DFT results

With transition-state theory on HSE06-D3(BJ)//r2SCAN+rVV10 with a ωB97M-V cluster correction, we obtain for the etch step (*O)3SiF + HF(g) + H2O(g) → (*O)2SiF2 + *OH + H2O(g) (HF breaking the Si-O back bond, with H2O as the proton's relay; biaxially strained by +2%) on α-cristobalite SiO2(101) at a single-silanol coverage of 4.9 groups/nm² (periodic slab with a lateral area of 1.70 nm²) (remark: r2SCAN+rVV10 missed its lab check on barriers; a higher saddle may lie on the way; a lower path may exist) a log₁₀ of the surface reaction rate constant k (s⁻¹) from the adsorbed state at 25 °C of -9.7, a log₁₀ of the surface reaction rate constant k (s⁻¹) from the adsorbed state at 250 °C of -0.8 and a log₁₀ of the surface reaction rate constant k (s⁻¹) from the adsorbed state at 600 °C of 3.9. Calculations on the reaction O-H* + AlMe2(OiPr) → O-AlMe(OiPr)* + CH4 (first ligand exchange) on chlorinated α-Al2O3(0001) (terminal Cl: 5.1 per nm², bridging OH: 5.1 per nm²) (1.37 nm² slab cell) with transition-state theory on rev-vdW-DF2//r2SCAN+rVV10 (remark: r2SCAN+rVV10 missed its lab check on barriers) yield a log10 k (s⁻¹) for barrier crossing from the adsorbed state, 100 °C of -3.6, a log10 k (s⁻¹) for barrier crossing from the adsorbed state, 200 °C of -0.4, a log10 k (s⁻¹) for barrier crossing from the adsorbed state, 300 °C of 1.7 and a log10 k (s⁻¹) for barrier crossing from the adsorbed state, 400 °C of 3.2. With transition-state theory on ωB97M-V//r2SCAN+rVV10, we obtain for the reaction N-H* + HfCl4 → N-HfCl3* + HCl (first ligand exchange) on β-Si3N4(0001) with 6.0 NH2 and 6.0 NH per nm² (1.50 nm² cell) (remark: r2SCAN+rVV10 missed its lab check on barriers; a higher saddle may lie on the way; a lower path may exist; the products lie above the transition state; this method's largest rise lies between other states) a log10 k (s⁻¹) for barrier crossing from the adsorbed state, 100 °C of 3.7, a log10 k (s⁻¹) for barrier crossing from the adsorbed state, 200 °C of 5.7, a log10 k (s⁻¹) for barrier crossing from the adsorbed state, 300 °C of 6.9 and a log10 k (s⁻¹) for barrier crossing from the adsorbed state, 400 °C of 7.9. With transition-state theory on HSE06-D3(BJ)//r2SCAN+rVV10, we obtain for the reaction O-H* + O-Zr(OH)3* → (O)2Zr(OH)2* + H2O (condensation; following O-H* + ZrCl4 → O-ZrCl3* + HCl and then O-ZrCl3* + H2O → O-ZrCl2(OH)* + HCl and then O-ZrCl2(OH)* + H2O → O-ZrCl(OH)2* + HCl and then O-ZrCl(OH)2* + H2O → O-Zr(OH)3* + HCl; the grafted Zr is bonded to two O and one OH of the surface) on m-HfO2(-111) surface with mixed hydroxylation, 2.3 bridging and 2.3 terminal OH per nm² (1.31 nm² slab cell) (remark: not checked against measurements; the products lie above the transition state) a common logarithm of the reaction rate constant over the barrier (s⁻¹) at T = 100 °C of 0.2, a common logarithm of the reaction rate constant over the barrier (s⁻¹) at T = 200 °C of 2.6, a common logarithm of the reaction rate constant over the barrier (s⁻¹) at T = 300 °C of 4.1 and a common logarithm of the reaction rate constant over the barrier (s⁻¹) at T = 400 °C of 5.2. Calculations on the ligand transfer F* + Si(CH3)4 → CH3* + SiF(CH3)3, which hands CH3 to a top Pb atom (originally bonded to 7 F) on PbF2(111) in the β phase (lateral cell area of 1.35 nm²) with transition-state theory on rev-vdW-DF2//r2SCAN+rVV10 (remark: r2SCAN+rVV10 missed its lab check on barriers; a lower path may exist; a surface atom is also pulled from its site) yield a log10 k (k in s⁻¹) at 150 °C, starting from the adsorbed state of -10.1, a log10 k (k in s⁻¹) at 250 °C, starting from the adsorbed state of -5.9 and a log10 k (k in s⁻¹) at 350 °C, starting from the adsorbed state of -3.0. With transition-state theory on r2SCAN+rVV10, we obtain for the reaction SnH3* + H* → SnH2* + H2(g) (elimination from an adsorbed fragment; the group's H leaves with the other site's H) at the two atoms of one dimer (Ge-SnH3 and Ge-H) on 2×1-reconstructed Ge(001), otherwise H-terminated (2.56 nm² slab cell) (remark: not checked against measurements) a common logarithm of the reaction rate constant over the barrier (s⁻¹) at T = 300 °C of -0.7, a common logarithm of the reaction rate constant over the barrier (s⁻¹) at T = 400 °C of 1.5 and a common logarithm of the reaction rate constant over the barrier (s⁻¹) at T = 500 °C of 3.1. Calculations on the etch step (*Si)2SiBr2 → the surface without it + SiBr2(g) (SiBr2 leaving; once the site has reacted with 1 Br2) on Si(100)-(2×1):Br with one Br on each dimer atom (lateral cell area of 1.18 nm²) with transition-state theory on HSE06-D3(BJ)//r2SCAN+rVV10 (remark: r2SCAN+rVV10 missed its lab check on barriers; includes the strain of a crowded layer; one ligand starts as a bridge to another atom; other bonds change too) yield a log10(k [s⁻¹]) of the activated step at 25 °C of -5.7, a log10(k [s⁻¹]) of the activated step at 250 °C of 2.4 and a log10(k [s⁻¹]) of the activated step at 600 °C of 6.7. Calculations on the reaction N-GaMe2* + N2H4 → N-GaMe(NHNH2)* + CH4 (co-reactant's ligand exchange; following N-H* + GaMe3 → N-GaMe2* + CH4; the grafted Ga is bonded to one N and one NH2 of the surface) on GaN (10-10) facet with one Ga–NH2 bond per top Ga and one N–H bond per top N (periodic cell with a 0.99 nm² cross section) with transition-state theory on rev-vdW-DF2//r2SCAN+rVV10 (remark: r2SCAN+rVV10 missed its lab check on barriers) yield a log10 k for the surface reaction of the adsorbed reactant (k in s⁻¹, 100 °C) of -10.2, a log10 k for the surface reaction of the adsorbed reactant (k in s⁻¹, 200 °C) of -5.3, a log10 k for the surface reaction of the adsorbed reactant (k in s⁻¹, 300 °C) of -2.1 and a log10 k for the surface reaction of the adsorbed reactant (k in s⁻¹, 400 °C) of 0.2.